Calculated properties

* Th<sub>2</sub>Re<sub>2</sub>Si<sub>2</sub>C (C2/m): DFT-r2SCAN bare Drude plasma energy 1.73 eV, lowest principal unscreened plasma frequency 1.51 eV, lowest volume plasmon energy E<sub>p</sub> 17.09 eV, solar absorptance at zero transmittance 50 %, luminous transmittance of a 10 nm thick film 22 %, spectral width of the indefinite-permittivity range 0.00 eV
* Ba2SrMg3 (P4/mmm): DFT-r2SCAN bare Drude plasma energy 3.70 eV, lowest principal unscreened plasma frequency 3.38 eV, lowest volume plasmon energy E<sub>p</sub> 7.67 eV, localized surface plasmon resonance quality factor −ε<sub>1</sub>/ε<sub>2</sub> at 633 nm 0.22, solar absorptance at zero transmittance 39 %, luminous transmittance of a 10 nm thick film 36 %
* Zr<sub>3</sub>GeCN (P-3m1): DFT-r2SCAN bare Drude plasma energy 3.94 eV, lowest principal unscreened plasma frequency 3.83 eV, lowest volume plasmon energy E<sub>p</sub> 16.13 eV, localized surface plasmon resonance quality factor −ε<sub>1</sub>/ε<sub>2</sub> at 633 nm 0.23, solar absorptance at zero transmittance 40 %, luminous transmittance of a 10 nm thick film 24 %
* TiMnAu<sub>4</sub> (P4/mmm): DFT-r2SCAN bare Drude plasma energy 4.06 eV, lowest principal unscreened plasma frequency 3.86 eV, lowest volume plasmon energy E<sub>p</sub> 10.90 eV, solar absorptance at zero transmittance 47 %, luminous transmittance of a 10 nm thick film 28 %, spectral width of the indefinite-permittivity range 0.00 eV